Crystal; Space group; Case; Functional; Result
W2Se3Te; P3m1; under biaxial strain of +2% in the (0001) plane; MS2; hole effective mass (harmonic mean over directions) 0.793 m_0
Mg3Zn5O8; P3m1; P3m1-ordered, unlike-pair fraction 12%; PBEsol; V/N 11.9 Å^3/atom
TiWO5; Pmn2_1; -; PBE; V/N 13.5 Å^3/atom
Mg3Sb2; P-3m1; -2.25% biaxial strain in the (0001) plane; PBEsol; "E_strain 8.803 meV per atom; average of the two in-plane principal stresses (tension taken as positive) -2.528 GPa"